First-principles data

We ran r²SCAN on HSE06 geometries on vanadium (V, which isn't a vacancy) on Zn's site in wurtzite ZnO (space group P63mc) (charge +1, spin 1, about C3v symmetry, nucleus: V with 4 O at 1.91 to 1.92 Å, part of the defect and with the most spin) (remark: transition-metal guests' couplings missed their lab check; the orbital term is left out, and may be large) and found that its isotropic part of the ⁵¹V A tensor is -80.7 MHz and its A_dip(⁵¹V) (A_∥ = A_iso + 2A_dip) is 6.95 MHz. When vanadium (V, which isn't a vacancy) on Al's site in α-Al2O3 (space group R-3c) (charge 0, spin 1, about C3 symmetry, nucleus: V with 6 O at 1.94 to 2.03 Å, part of the defect and with the most spin) is calculated with HSE06 (remark: transition-metal guests' couplings missed their lab check; the orbital term is left out, and may be large), the isotropic part of the ⁵¹V A tensor is -127 MHz and the A_dip(⁵¹V) (A_∥ = A_iso + 2A_dip) is -34.6 MHz. We ran HSE06 on vanadium (V, which isn't a vacancy) on Zr's site in monoclinic ZrO2 (space group P21/c) (charge +2, spin 1/2, about C1 symmetry, nucleus: V with 6 O at 1.71 to 2.35 Å, part of the defect, 2.86 Å from the atom with the most spin) (remark: transition-metal guests' couplings missed their lab check; a lower, rearranged state exists) and found that its isotropic part of the ⁵¹V A tensor is -3.95 MHz and its A_dip(⁵¹V) (A_∥ = A_iso + 2A_dip) is 0.94 MHz.